- β-phase Si3N4 (0001) surface functionalized with fluorine at 6.0 atoms/nm² and NH at 6.0 groups/nm², etch step (*N)SiF3 + COF2(g) → *N(COF) + SiF4(g) (COF2 breaking the last Si-N back bond; once the site has reacted with 2 HF), 1.50 nm² cell: transition-state theory on rev-vdW-DF2//r²SCAN+rVV10 (remark: r2SCAN+rVV10 missed its lab check on barriers) log10 of the forward rate per vacant site (s⁻¹) from the gas at a reactant partial pressure of 1 Torr and 25 °C -34.8, log10 of the forward rate per vacant site (s⁻¹) from the gas at a reactant partial pressure of 1 Torr and 250 °C -19.8, log10 of the forward rate per vacant site (s⁻¹) from the gas at a reactant partial pressure of 1 Torr and 600 °C -11.6, log10 of the rate constant in s⁻¹ for reaction from the adsorbed state at 25 °C -28.7, log10 of the rate constant in s⁻¹ for reaction from the adsorbed state at 250 °C -11.9, log10 of the rate constant in s⁻¹ for reaction from the adsorbed state at 600 °C -2.9
- wurtzite GaN, Sc(Ga)-B(Ga) pair, charge +1, spin 1/2, about Cs symmetry, nucleus: Sc with 4 N at 2.05 to 2.16 Å, part of the defect, 3.17 Å from the atom with the most spin: r²SCAN on HSE06 geometries (remark: transition-metal guests' couplings missed their lab check) Fermi contact hyperfine coupling of ⁴⁵Sc -0.57 MHz, axial ⁴⁵Sc HFC parameter b (A_∥ = A_iso + 2b) 0.36 MHz
- isolated Si adatom on the bare GaAs(110) surface: transition-state theory on r²SCAN+rVV10 (remark: this method missed its lab check on barriers; the adatom is metastable, as it's lower once it enters or rearranges the surface) per-path rate constant for hopping in the lowest-barrier direction at 25 °C 3300 s⁻¹, per-path rate constant for hopping in the lowest-barrier direction at 100 °C 220000 s⁻¹, per-path rate constant for hopping in the lowest-barrier direction at 250 °C 2.7e+07 s⁻¹, per-path rate constant for hopping in the lowest-barrier direction at 400 °C 3.9e+08 s⁻¹
- the aqueous cleavage of the Ge-O bond of GeF3-OSi(OH)3 (a cluster model of a silicate of Ge) by H2O2 (keeping its O-O bond), 3 further explicit waters, etchant at 1 mol/L, associative path: PBE0-D3(BJ)/SMD//B3LYP-D4 (remark: this method missed its lab check; no saddle was found, so a constrained structure stands in for it) free energy of the Ge–O bond-forming transition state TS1 relative to the isolated reactants at 25 °C 14.6 kJ mol⁻¹
- fourth transition state in the aqueous cleavage of the B-N bond of B(NH2)(OH)-NHB(NH2)2 (a cluster model of boron nitride) by water (helped by H3PO4), 3 further explicit waters, etchant at 1 mol/L, associative path; at this point: B-N breaks: B3LYP-D4/C-PCM interatomic distance r(B-N) for the bond to the departing group 2.329 Å, abs(ν_imag) 161 1/cm
- the reaction AlCl3* → AlCl2* + Cl* on Al/Ni-terminated NiAl(110) precovered with 3.2 PF3 per nm², 0.94 nm² cell: harmonic transition-state theory on r²SCAN+rVV10//rev-vdW-DF2 (remark: the same calculation in rev-vdW-DF2 missed its lab check on clean surfaces' barriers; may be too fast, as any rise to the separated fragments isn't counted) log10(k_f/s⁻¹) at 200 °C 9.8, log10(k_f/s⁻¹) at 300 °C 10.4, log10(k_f/s⁻¹) at 400 °C 10.8, log10 of the reactive uptake coefficient at 300 °C, excluding site blocking by the layer 0.0
- a-Si2N2O, reaction Si-O + H2S → Si-SH + H-O of one molecule with one Si-O bond, at one 1.64 Å bond picked as typical, with the attacked Si bonded to 1 O and 3 N, and the leaving O to 2 Si at an angle of 114° to the bond: r²SCAN+rVV10 (remark: a learned potential made the glass; the highest of 2 saddles; the attacked bond doesn't fully break) zero-point correction to E_TS, with the free gas and the empty glass as reference 0.07 eV
- gaseous Co(tBu-dad)2⁺, triplet, cation of: bis(1,4-di-tert-butyl-1,4-diazabutadiene)cobalt: ωB97M-V//ωB97X-D3(BJ) (remark: spin-contaminated) electronic energy of the quintet relative to the triplet 0.35 eV
- alpha-Al2O3, Zr(Al)-C(Al) pair, charge -1, spin 1/2, about C1 symmetry, nucleus: C with 1 O at 1.28 Å and 1 Zr at 2.24 Å, part of the defect and with the most spin: HSE06 hybrid DFT (remark: this charge is never the stable one) A(¹³C) principal value (smallest in magnitude) 106 MHz, intermediate-magnitude principal value of the ¹³C hyperfine tensor 114 MHz, ¹³C hyperfine principal value A_zz (largest in magnitude) 349 MHz, core-polarization correction to the ¹³C Fermi-contact hyperfine coupling -87.0 MHz
- the reaction CH3CH2OH* → CH2CH2OH* + H* on Ru(0001) precovered with 1.3 hfac per nm², 1.59 nm² cell, hfac: hexafluoroacetylacetonate: rev-vdW-DF2 (remark: this method missed its lab check on clean surfaces' barriers; the clean surface's cell may differ in width) coverage-induced shift of the transition-state energy from its clean-surface value, both relative to the gas phase -0.33 eV
- α-TeO2, Mn(i): r2SCAN meta-GGA (remark: this charge state isn't settled) shortest Mn–O separation, defect charge +4 1.77 Å, shortest Mn–O separation, defect charge +3 1.87 Å, shortest Mn–O separation, defect charge +2 2.03 Å, shortest Mn–O separation, defect charge -1 1.85 Å, shortest Mn–O separation, defect charge -2 1.95 Å
- wz-GaN:Zn,W with 12.5% Zn and 4.17% W as percentages of all cation sites, stress-free, one quasi-random Ga40Zn6W2N48 cell, uniform polarization reversal through the layered hexagonal structure: DFT-LDA (remark: not checked against measurements) ferroelectric switching energy barrier 361.8 meV per formula unit, energy of the polarization-reversed state with respect to the starting state, for a fixed dopant arrangement 4.6 meV per formula unit, spontaneous polarization P_s (half the switched charge along c) 134.3 μC cm⁻²